Simulation summary

R8 Ge(11-20) surface, 12.5 Å thick hydrogen-passivated film
functional: PET-OMAD-S (machine-learned potential)
surface energy γ relative to the bulk crystal and gas-phase H2: 0.443 J/m²

β-SiC(1 1 0) surface, 9.2 Å thick hydrogen-passivated film
functional: PBE
remark: doubtful: it includes the strain energy of another functional's geometry
surface energy γ relative to the bulk crystal and gas-phase H2: -0.074 J/m²